First-principles data

Task: estimate the r2SCAN+rVV10 result for perovskite BaZrO3 with 2 Sc for Zr and 1 O vacancy in 8 formula units (lowest arrangement found, stress-free, space group P4/mmm) (remark: not checked against measurements; its symmetry isn't settled).
Answer: O weight at the valence band maximum (VBM) 0.99, fraction of Sc character at the bottom of the conduction band 0.42, fraction of O character at the bottom of the conduction band 0.32 and fraction of Ba character at the bottom of the conduction band 0.23

Task: estimate the r2SCAN+rVV10 result for perovskite SrTiO3:Ba,Zr (6 Ba_Sr + 6 Zr_Ti per 8 f.u.) (one special quasirandom structure, stress-free, monoclinic Cm) (remark: not checked against measurements).
Answer: O weight at the valence band maximum (VBM) 0.99, fraction of Ti character at the bottom of the conduction band 0.62, fraction of Zr character at the bottom of the conduction band 0.29 and fraction of O character at the bottom of the conduction band 0.06

Task: estimate the r2SCAN+rVV10 result for K/Ta co-substituted Sr5Ti4O13 (Ruddlesden-Popper phase, 1 K replacing Sr and 1 Ta replacing Ti in 2 f.u.) (most favorable arrangement found, C2 symmetry, no external stress) (remark: not checked against measurements).
Answer: O weight at the valence band maximum (VBM) 0.98 and fraction of Ti character at the bottom of the conduction band 0.95

Task: estimate the r2SCAN+rVV10 result for TiO2 in the rutile structure with Y on 1 of the Ti sites and Cl on 1 of the O sites in 16 formula units (space group Cm, lowest-energy configuration sampled, fully relaxed at zero pressure) (remark: not checked against measurements; the rutile cell can't hold a distortion that may lower it).
Answer: O weight at the valence band maximum (VBM) 0.94, fraction of Ti character at the bottom of the conduction band 0.95 and fraction of O character at the bottom of the conduction band 0.05

Q: What does r2SCAN+rVV10 give for a coherent, periodic (110) multilayer of perovskite-phase SrTiO3 and CaTiO3 (1 and 3 cation planes in turn, stress-free, space group Pcc2) (remark: not checked against measurements)?
A: The O weight at the valence band maximum (VBM) is 0.95 and the fraction of Ti character at the bottom of the conduction band is 0.94.

Task: estimate the r2SCAN+rVV10 result for perovskite BaTiO3 with 1 W for Ti and 1 Ba vacancy in 8 formula units (lowest arrangement found, stress-free, space group R3m) (remark: not checked against measurements).
Answer: O weight at the valence band maximum (VBM) 0.99, fraction of Ti character at the bottom of the conduction band 0.56, fraction of W character at the bottom of the conduction band 0.29 and fraction of O character at the bottom of the conduction band 0.14

Task: estimate the r2SCAN+rVV10 result for Sr5Ti4O13:Ca (Ruddlesden-Popper structure, 2 Ca in place of Sr per 2 f.u.) (lowest arrangement found, stress-free, space group Cc) (remark: not checked against measurements).
Answer: O weight at the valence band maximum (VBM) 0.98 and fraction of Ti character at the bottom of the conduction band 0.95

Q: What does r2SCAN+rVV10 give for In-doped rutile TiO2 with 2 In replacing Ti and 2 interstitial H per 8 formula units (Pm-symmetry configuration, lowest in energy of those found, stress σ = 0) (remark: not checked against measurements; another form of the cell is lower in this method)?
A: The O weight at the valence band maximum (VBM) is 0.98, the fraction of Ti character at the bottom of the conduction band is 0.79, the fraction of In character at the bottom of the conduction band is 0.13 and the fraction of O character at the bottom of the conduction band is 0.08.